Calculations on substitutional C on the O site plus added H near the a-SiO2/a-InGaZnO4 heterointerface (interface model 2) (1.7 Å into the a-SiO2 from interface 1) with HISS (remark: one site in one model; shallow levels aren't counted; the passivant doesn't stay bonded at the defect; includes a wider rearrangement of the stack) yield a stable charge with the Fermi level at the VBM of amorphous InGaZnO4 of 4 e and a stable charge with the Fermi level at the CBM of amorphous InGaZnO4 of 0.00 e.